Computed values

AlB$_{3}$As$_{4}$ in #215 by r2SCAN meta-GGA → ΔE$_{mix}$ vs. F$\bar{4}$3m BAs and F$\bar{4}$3m AlAs 223.9 meV per atom